Computed values

CN4Th2 in I4/mmm | HSE | computed direct band gap: 2.35 eV | computed band gap including spin-orbit coupling: 2.13 eV | computed direct gap Eg,dir with spin-orbit coupling included: 2.23 eV
Cl3PrSm in C2/m | r2SCAN+rVV10 | volume: 28.2 Å³ per atom
Nb6PtSn in Pm-3 | r²SCAN | free-carrier plasma frequency: 2.90 eV | Fermi velocity vF (rms): 2.07 ×10⁵ m/s | ρ0λ product: 14.0 ×10⁻¹⁶ Ω m² | degree of spin polarization of the current: -13 %
Ga9Ir2La in P6/mmm | r²SCAN | magnetic moment: 0.01 μ_B/atom